Computed values

tetragonal HfZrV2Ge2 [I4mm, tetragonal] (with the lattice vectors of HfZrNb2Ge2) was studied in MACE-MPA-0 (machine-learned potential) (remark: without LO-TO splitting), where its highest phonon wavenumber at q = 0 (without LO–TO splitting) equals 242 cm⁻¹. tetragonal Ti2SiC [P4/mmm, tetragonal] (+1% [100] uniaxial strain) was studied in HSE06 (remark: without LO-TO splitting), where its highest phonon wavenumber at q = 0 (without LO–TO splitting) equals 554 cm⁻¹. monoclinic MgAgAlTe3 [Cm, monoclinic] was studied in HSE03 (remark: without LO-TO splitting), where its highest phonon wavenumber at q = 0 (without LO–TO splitting) equals 333 cm⁻¹. rhombohedral TiAlO3 [R-3, rhombohedral] ((0001) biaxial strain, ε = +0.5%) was studied in r2SCAN (remark: without LO-TO splitting), where its highest phonon wavenumber at q = 0 (without LO–TO splitting) equals 728 cm⁻¹. L12 Pd3Sn [Pm-3m, cubic] ((001) biaxial strain, ε = +2.4%) was studied in PET-OMat-S (machine-learned potential) (remark: without LO-TO splitting), where its highest phonon wavenumber at q = 0 (without LO–TO splitting) equals 187 cm⁻¹. Se2Cl [C2/m] was studied in r2SCAN+D3(BJ) (remark: without LO-TO splitting), where its highest phonon wavenumber at q = 0 (without LO–TO splitting) equals 273 cm⁻¹. orthorhombic Sn2Si2CGe3 [Amm2, orthorhombic] (4 GPa) was studied in PBEsol (remark: without LO-TO splitting), where its highest phonon wavenumber at q = 0 (without LO–TO splitting) equals 531 cm⁻¹. rhombohedral Mg3Zr2 [R-3m, rhombohedral] was studied in EAM (force field) (remark: without LO-TO splitting), where its highest phonon wavenumber at q = 0 (without LO–TO splitting) equals 272 cm⁻¹. tetragonal YCo2Ge2 [I4/mmm, tetragonal] ((001) biaxial strain, ε = -1.5%) was studied in r2SCAN (remark: without LO-TO splitting), where its highest phonon wavenumber at q = 0 (without LO–TO splitting) equals 319 cm⁻¹. WC-type TaN ((10-10) biaxial strain, ε = +1.5%) was studied in HSE06 (remark: without LO-TO splitting), where its highest phonon wavenumber at q = 0 (without LO–TO splitting) equals 535 cm⁻¹. Within PET-MAD-S 1.6 (machine-learned potential), tetragonal Ni2B [I4/mcm, tetragonal] ((001)-plane biaxial strain: +2%, cell clamped out of plane) (remark: without LO-TO splitting) is found to have a highest phonon wavenumber at q = 0 (without LO–TO splitting) of 439 cm⁻¹. Within PBEsol, tetragonal LaAlPAs [P-4m2, tetragonal] (remark: without LO-TO splitting) is found to have a highest phonon wavenumber at q = 0 (without LO–TO splitting) of 369 cm⁻¹. Within HSE06, rhombohedral KNaSr2Br6 [R3, rhombohedral] (remark: without LO-TO splitting) is found to have a highest phonon wavenumber at q = 0 (without LO–TO splitting) of 142 cm⁻¹. Within PBEsol, Ti2V3Pd [R-3m] (on the lattice of Ti2V3Ni) (remark: without LO-TO splitting) is found to have a highest phonon wavenumber at q = 0 (without LO–TO splitting) of 427 cm⁻¹. Cu2Al [P21/m] was studied in r2SCAN (remark: without LO-TO splitting), where its highest phonon wavenumber at q = 0 (without LO–TO splitting) equals 333 cm⁻¹. Within optB86b-vdW, A15 Cr3Pt (6 GPa) (remark: without LO-TO splitting) is found to have a highest phonon wavenumber at q = 0 (without LO–TO splitting) of 261 cm⁻¹.